Computed values

crystal; space group; method; remark; result
K2BaHfW2O9; P3m1; DFT (r2SCAN); -; theoretical band-gap energy 0.00 eV
ordered Mg₀.₇₅Zn₀.₂₅O; I4/mmm; DFT (r2SCAN); -; average volume per atom 9.4 Å³ per atom
neodymium osmium silicide NdOsSi; P4/nmm; r2SCAN+rVV10; -; "G 54 GPa; tensile modulus 136 GPa"
CsKMg2F6; Cmcm; r2SCAN+rVV10; -; average volume per atom 14.1 Å³ per atom
MgCaLi₃PN₄(110); P2₁/m; DFT (r2SCAN); -; ionisation energy 2.61 eV
ordered In₀.₃₇₅Ga₀.₃₇₅Al₀.₂₅As; I-43m; r2SCAN+rVV10; -; net spin moment 0.00 μ_B/atom
lithium magnesium aluminum telluride LiMg₂AlTe₄; I-42m; DFT (r2SCAN); -; bulk modulus 33 GPa
La₁₁BaSb₄Te₈; P4/mmm; r2SCAN+rVV10; -; net spin moment 0.00 μ_B/atom
PbCu12Be5Ge6Se24; C2; DFT (r2SCAN); -; "crystal density 5.50 g/cc; energy relative to the most stable decomposition products 56 meV per atom; atomisation energy per atom 3.57 eV atom⁻¹"
titanium nitride Ti₅N₆; C2/m; DFT (r2SCAN); -; formation energy per atom -1.80 eV atom⁻¹
Ni-Pd-Ag-Au compound Ni₂Pd₄AgAu₃; C2/m; r2SCAN+rVV10; the magnetic order is undecided; net spin moment 0.29 μ_B/atom
barium iridium oxide Ba₄Ir₃O₁₂; R-3m; DFT (r2SCAN); -; net spin moment 0.00 μ_B/atom
(H3O)Cd(HCl)BrClF; C2/m; r2SCAN+rVV10; -; bulk modulus 19 GPa
Sr-Y-Pd compound Sr₆YPd₁₇; R3m; DFT (r2SCAN); -; formation energy per atom -0.63 eV atom⁻¹
GdHO (gadolinium hydride oxide); F-43m; DFT (r2SCAN); -; net spin moment 0.00 μ_B/atom
Sc₄AsSe₄; I4/m; DFT (r2SCAN); -; formation energy per atom -1.81 eV atom⁻¹